Crystal; Case; Functional; Remark; Log10 of the net rate per site in s⁻¹, ignoring competing reactions (150 °C); Log10 of the net rate per site in s⁻¹, ignoring competing reactions (250 °C); Log10 of the net rate per site in s⁻¹, ignoring competing reactions (350 °C); Log10 of the net rate per site in s⁻¹, ignoring competing reactions (450 °C)
amorphous SiO2 dried to 1.4 free OH per nm², with strained Si atoms exposed; reaction aniline → NHPh* + H* (by N-H scission, opening one of the surface's Si-O bonds), 1.45 nm² cell, gas at 10 Pa; transition-state theory on ωB97M-V//r²SCAN+rVV10; "r2SCAN+rVV10 missed its lab check on sticking probabilities; one patch of a glass that a learned potential made; the product can fall back, so it assumes a further step that takes 1 s; the slab has a lower form"; 2.9; 2.5; 1.8; -0.2